Simulation summary

We ran r2SCAN+rVV10 on Te on P's site in free-standing monolayer phosphorene (remark: such values missed their lab check) and found that its transition level above valence band (+1/0) is 0.16 eV, its transition level below conduction band (+1/0) is 0.88 eV, its transition level relative to the vacuum level (+1/0) is -5.04 eV, its transition level above valence band (0/-1) is 1.15 eV, its transition level below conduction band (0/-1) is -0.12 eV and its transition level relative to the vacuum level (0/-1) is -4.04 eV.
We ran r2SCAN+rVV10 on a vacancy of As in free-standing monolayer arsenene (buckled honeycomb) (remark: depends on the cell's size; such values missed their lab check) and found that its transition level above valence band (+1/0) is 0.07 eV, its transition level below conduction band (+1/0) is 1.85 eV and its transition level relative to the vacuum level (+1/0) is -5.60 eV.
When the point defect Ni_Si in 4H-SiC (Si_h site, net magnetic moment 3 μB when the charge is -1 and 2 μB when it is -2) is calculated with HISS (remark: this method missed its lab check), the transition level above valence band (-1/-2) is 2.36 eV and the transition level below conduction band (-1/-2) is 1.32 eV.
When S vacancy in freestanding monolayer 1T-SnS₂ is calculated with r2SCAN+rVV10 + spin-orbit coupling (remark: such values missed their lab check), the transition level above valence band (+2/+1) is 0.61 eV, the transition level below conduction band (+2/+1) is 1.34 eV, the transition level relative to the vacuum level (+2/+1) is -6.50 eV, the transition level above valence band (+1/0) is 1.01 eV, the transition level below conduction band (+1/0) is 0.94 eV and the transition level relative to the vacuum level (+1/0) is -6.10 eV.
When the point defect Sb_Al in Al3 N4 Y1 (space group Cm, no. 8) (ordered alloy, Wyckoff position 2a, coordinated by 4 N at an average distance of 1.96 Å) is calculated with r2SCAN with HSE06 band edges (remark: a charge may not be stable; the host's gap may be too narrow), the transition level above valence band (+2/+1) is 1.88 eV, the transition level below conduction band (+2/+1) is 1.83 eV, the transition level above valence band (+1/0) is 1.91 eV and the transition level below conduction band (+1/0) is 1.80 eV.
We ran r2SCAN with HSE06 band edges + a polaron self-interaction correction on the point defect Se_O in cubic Y₂O₃ (remark: a charge may not be stable; the host's gap may be too narrow) and found that its transition level above valence band (+2/+1) is 1.80 eV and its transition level below conduction band (+2/+1) is 3.86 eV.
We ran r2SCAN with HSE06 band edges on the point defect W_Ta in LiNbO3-type LiTaO₃ (remark: spin-orbit coupling matters here, and is left out; less sure for a partly filled d or f shell; the host's gap is unsure) and found that its transition level above valence band (+1/0) is 4.20 eV and its transition level below conduction band (+1/0) is 1.24 eV.
When Ir_Mo in free-standing monolayer 2H-MoTe₂ is calculated with rev-vdW-DF2 (remark: such values missed their lab check), the transition level above valence band (0/-1) is 1.23 eV, the transition level below conduction band (0/-1) is -0.12 eV and the transition level relative to the vacuum level (0/-1) is -3.85 eV.
When the point defect Va_O in sinoite (Si₂N₂O) (lowest formation energy configuration for each q) is calculated with HSE06 (remark: not checked against measurements), the transition level above valence band (+2/0) is 1.34 eV, the pressure coefficient of the transition level's height above the valence band (+2/0) is -40 meV/GPa and the pressure coefficient of the transition level's depth below the conduction band (+2/0) is 98 meV/GPa.
When Ge_W in free-standing monolayer 2H-WS₂ is calculated with HSE06 (remark: such values missed their lab check), the transition level above valence band (+1/0) is 0.24 eV, the transition level below conduction band (+1/0) is 2.12 eV, the transition level relative to the vacuum level (+1/0) is -5.87 eV, the transition level above valence band (0/-1) is 1.16 eV, the transition level below conduction band (0/-1) is 1.21 eV and the transition level relative to the vacuum level (0/-1) is -4.96 eV.
We ran HSE06 on the point defect Zn_Al in Al7 N8 Sc1 (space group Cm, no. 8) (ordered alloy, Wyckoff position 2a, coordinated by 4 N at an average distance of 1.91 Å) (remark: the host's gap may be too narrow; not checked against measurements) and found that its transition level above valence band (0/-1) is 1.02 eV and its transition level below conduction band (0/-1) is 4.36 eV.
When the point defect Zn_Si in beta-Si₃N₄ (space group P6₃/m, no. 176) (total spin moment of 2 μB in the 0 charge state and 1 μB in the -1 charge state) is calculated with DD-r2SCAN, the transition level above valence band (0/-1) is 1.22 eV and the transition level below conduction band (0/-1) is 5.73 eV.
We ran HISS on the point defect Hg_Hf in monoclinic HfO₂ (total spin moment of 1 μB in the +1 charge state and 0 μB in the 0 charge state) (remark: this method missed its lab check) and found that its transition level above valence band (+1/0) is 1.47 eV and its transition level below conduction band (+1/0) is 5.10 eV.
When Au_ad on free-standing ML GaSe is calculated with HSE06 (remark: such values missed their lab check), the transition level above valence band (+1/0) is 1.13 eV, the transition level below conduction band (+1/0) is 1.72 eV, the transition level relative to the vacuum level (+1/0) is -5.18 eV, the transition level above valence band (0/-1) is 2.51 eV, the transition level below conduction band (0/-1) is 0.33 eV and the transition level relative to the vacuum level (0/-1) is -3.80 eV.
We ran HISS on As on O's site in β-Ga2O3 (space group C2/m) (on the O site with 4 Ga neighbours at a mean 2.01 Å, net spin 1 μB at charge +4 and 0 μB at charge +3) (remark: it has rearranged away from the named sites; one charge is never the lowest (negative U); an unsure charge correction; this method missed its lab check) and found that its transition level above valence band (+4/+3) is 2.33 eV and its transition level below conduction band (+4/+3) is 3.06 eV.
We ran r²SCAN on an extra Mg atom in organosilicate glass (SiCOH) with one methyl group to three Si (lowest-energy site per supercell, averaged over supercells) (remark: not checked against measurements; the glass is a bond-switching model) and found that its transition level above valence band (+2/0) is 3.28 eV.